[ωB97M-V/SMD//B3LYP-D4 with no outer waters] [Cu(C2H8N2)(OH)] in aqueous solution, distorted T-shaped, singlet, ligand bound by 2 amine N; ligand, in any protonation state: ethylenediamine: lowest Wiberg bond order from Cu to the ligand's amine N = 0.06, highest Wiberg bond order from Cu to the ligand's amine N = 0.23, Cu–OH Wiberg bond index = 0.28